{"formula": "amorphous InGaZnO₄ with a low mass density of 5.53 g cm⁻³", "case": "Zn atom (neighbours O at 1.89, 1.93 and 2.14 Å; H at 1.67 Å; nearest metal Zn at 2.80 Å; 1.67 Å from the defect) at an O vacancy holding one H (charge -1; as H on metal; the missing O was bonded to 1 In and 2 Zn; nearest metals Zn at 1.2 Å, In at 1.9 Å, Zn at 2.1 Å, Ga at 3.1 Å and Zn at 3.7 Å)", "xc": "r²SCAN ΔSCF", "remark": "not checked against measurements; a learned potential made the glass; metals trap two of the electrons, and in HSE06 such forms are almost never as stable as charge +1; includes a lasting rearrangement of the glass; without the cell's charged background, about 0.2 eV higher per unit of positive charge", "Zn 2p BE shift vs. mean Zn BE of the defect-free film [eV]": 0.16}